Calculated properties

formula	method	work of separation [J/m²]	shortest distance across [Å]	contact potential [eV]
tetragonal YSi2(103) on orthorhombic Ag3Sn(001)	r2SCAN+rVV10	1.37	2.44	-0.05